Computed values

Calculations on a 2D form of monoclinic VTeI [P21/m] (1-layer) with MVS yield a net magnetic moment μ of 0.7 μ_B/atom.
With PBEsol, we obtain for monoclinic Fe3PdPt3Ni2 [Cm] a net magnetic moment μ of 1.2 μ_B/atom.
Calculations on monoclinic Cr3CoTe8 [C2/m] with r2SCAN yield a net magnetic moment μ of 0.7 μ_B/atom.
With r2SCAN, we obtain for the (11-20) surface of Rh4Co [R-3m] (7.9 Å film) a net magnetic moment μ of 0.6 μ_B/atom.
Calculations on the (10-10) trigonal Mn2Rh3Sb surface [P-3m1] (3.8 Å thick) with HSE06 yield a net magnetic moment μ of 1.7 μ_B/atom.
With PBEsol, we obtain for the (001) monoclinic RuInO4 surface [P2/c] (10.4 Å thick) (remark: not the ground state) a net magnetic moment μ of 0.2 μ_B/atom.
Calculations on cubic FeIrMnGa [F-43m] with r2SCAN yield a net magnetic moment μ of 1.7 μ_B/atom.
Calculations on trigonal Rh2Co3Ni [P3m1] with PBEsol yield a net magnetic moment μ of 1.0 μ_B/atom.
With PBEsol, we obtain for the (100) tetragonal CsK2OsO4 surface [I-4m2] (9.6 Å thick) a net magnetic moment μ of 0.1 μ_B/atom.
Calculations on the (110) tetragonal Zr4VCN4 surface [I4mm] (6.8 Å thick) with HSE06 yield a net magnetic moment μ of 0.2 μ_B/atom.
With optB86b-vdW, we obtain for the (11-20) rhombohedral Co2AgAl4 surface [R-3m] (7.0 Å thick) a net magnetic moment μ of 0.2 μ_B/atom.
With PBEsol, we obtain for the (001) surface of TbScGe [I4/mmm] (7.7 Å film) a net magnetic moment μ of 1.9 μ_B/atom.
With HISS, we obtain for the (010) monoclinic AgSnMnTe3 surface [P21/m] (8.1 Å thick) a net magnetic moment μ of 0.7 μ_B/atom.
With HSE06, we obtain for the (10-10) trigonal Ru3Co2 surface [P-3m1] (6.8 Å thick) a net magnetic moment μ of 1.2 μ_B/atom.
Calculations on the (001) orthorhombic Ta6Cr5Mn surface [Immm] (6.5 Å thick) with r2SCAN+rVV10 yield a net magnetic moment μ of 0.8 μ_B/atom.
With r2SCAN, we obtain for the (11-20) surface of Co3Ni2Ag [P-6m2] (3.8 Å film) a net magnetic moment μ of 1.3 μ_B/atom.
Calculations on the (110) tetragonal NiAlS2 surface [I-42d] (5.5 Å thick) with HSEsol yield a net magnetic moment μ of 0.2 μ_B/atom.
With PBEsol+SOC, we obtain for the (100) tetragonal LaCoSb2 surface [P4/nmm] (6.5 Å thick) a net magnetic moment μ of 0.3 μ_B/atom.
With r2SCAN, we obtain for the (100) monoclinic Rh4CoNi5 surface [C2/m] (6.4 Å thick) a net magnetic moment μ of 1.1 μ_B/atom.
Calculations on Tl2MnCl6 [Fm-3m] with vdW-DF-cx yield a net magnetic moment μ of 0.3 μ_B/atom.
Calculations on MnFe2Ni2 [R-3m] with BEEF-vdW yield a net magnetic moment μ of 2.0 μ_B/atom.
Calculations on Co4Ni [I4/m] with PBEsol yield a net magnetic moment μ of 1.4 μ_B/atom.
Calculations on MnPt2O6 [P-31m] with PBEsol+SOC yield a net magnetic moment μ of 0.3 μ_B/atom.
With LDA, we obtain for MoCo3Ni4 [I4/mmm] a net magnetic moment μ of 0.6 μ_B/atom.
With vdW-DF-cx, we obtain for a (100) film of IrNi4 (about 8 Å thick ({310} on the underlying cubic axes), with Pt for the outermost Ni) a net magnetic moment μ of 0.4 μ_B/atom.
Calculations on monoclinic Fe2CoPd8 [C2/m] with PBEsol (remark: doubtful) yield a net magnetic moment μ of 1.0 μ_B/atom.
Calculations on a (010) film of Ti2Al (about 9 Å thick, with Cd for the outermost Al) with r2SCAN yield a net magnetic moment μ of 0.2 μ_B/atom.
Calculations on MnFeCo20Ni2 [Amm2] with HSEsol (remark: doubtful: the result may owe much to the strain of another method's geometry) yield a net magnetic moment μ of 1.8 μ_B/atom.
Calculations on Ti3Ir2CoInGaAl [Pm] with MS-PBEl yield a net magnetic moment μ of 0.0 μ_B/atom.
Calculations on the (001) orthorhombic FeCo6Ni5 surface [Immm] (5.2 Å thick) with PBEsol yield a net magnetic moment μ of 1.4 μ_B/atom.
With r2SCAN, we obtain for Rb4IrO4 [C2/m] (remark: doubtful: two programs disagree under PBEsol) a net magnetic moment μ of 0.3 μ_B/atom.
Calculations on monoclinic MnPtS2O8 [C2/m] with r2SCAN (remark: doubtful: a missing or small moment may come from starting with too little spin, or none) yield a net magnetic moment μ of 0.4 μ_B/atom.